We ran HSE06 hybrid DFT on a pair made of aluminum-site hafnium and nitrogen-site oxygen in 2H-AlN (charge +1, spin 1/2, about C1 symmetry, nucleus: Al with 4 N at 1.88 to 1.90 Å, 5.32 Å from the atom with the most spin) and found that its quadrupole coupling eQVzz/h of ²⁷Al is 1.75 MHz, its field-gradient asymmetry η is 0.11, its net spin on the atom (in its Voronoi cell) is 0.010 electrons, its net s spin on the atom (in its PAW sphere) is 0.003 electrons, its net p spin on the atom (in its PAW sphere) is 0.003 electrons and its net d spin on the atom (in its PAW sphere) is 0.001 electrons.
When S on O's site in α-Al2O3 (space group R-3c) (charge +1, spin 1/2, about C2 symmetry, nucleus: Al with 6 O at 1.84 to 2.06 Å, 4.74 Å from the atom with the most spin, mean of 2 alike) is calculated with HSE06 hybrid DFT (remark: this charge is never the stable one), the quadrupole coupling eQVzz/h of ²⁷Al is 3.56 MHz, the field-gradient asymmetry η is 0.29, the net spin on the atom (in its Voronoi cell) is 0.004 electrons, the net p spin on the atom (in its PAW sphere) is 0.002 electrons and the net d spin on the atom (in its PAW sphere) is 0.001 electrons.